compound & space group & theory & result \\
\hline
Ba$_{3}$Lu$_{4}$O$_{9}$ & R3 & r2SCAN meta-GGA & shear modulus 58 GPa; Young's modulus 149 GPa \\
Ca$_{2}$ZnO$_{3}$ & C2/c & HSEsol & computed band gap 4.33 eV \\